First-principles data

compound	symmetry	system	theory	remark	result
Hf2WTiC4	R3m	O atom occupying a C lattice site (O_C) (next to 3 Hf and 3 W), substitution level 1/16	r2SCAN+D3(BJ)	-	density of states within about 0.4 eV of the Fermi energy 0.194 states/eV per atom
LaNi2Al5	Immm	Cu atom occupying a Ni lattice site (Cu_Ni), substitution level 1/8	HSE06 hybrid DFT	-	density of states within about 0.4 eV of the Fermi energy 0.270 states/eV per atom
Fe6Co2N	I4/mmm	(101) surface, 8.2 Å film	r2SCAN meta-GGA	-	magnetization M 2.3 μ_B/atom
La3IrPt	C2/m	-	MACE-MPA-0 (machine-learned potential)	-	lowest optical phonon frequency at Γ (imaginary shown as negative) 35.60 cm⁻¹
Ag5Cu6Al	Cm	-	r2SCAN+D3(BJ)-ATM	doubtful	density of states within about 0.4 eV of the Fermi energy 0.261 states/eV per atom
Ti2TaC2N	P-3m1	neutral Ta vacancy, 24-atom cell, from the pure elements	r2SCAN meta-GGA	-	energy of formation 5.4 eV
BaAuAl6	P4/mmm	Ga substituting for Al (5-fold site), 1 in 24	r2SCAN meta-GGA	-	substitution energy E_sub -0.5 eV
Ca2PtO4	Pbam	N atom occupying an O lattice site (N_O) (next to 2 Pt), substitution level 1/16	HSE06 hybrid DFT	-	lattice constant a 5.732 Å; b-axis lattice constant 9.561 Å; unit-cell edge length c 3.202 Å; mean dopant-site bond length (CN = 2) 1.990 Å; change in cell volume per atom 0.328 %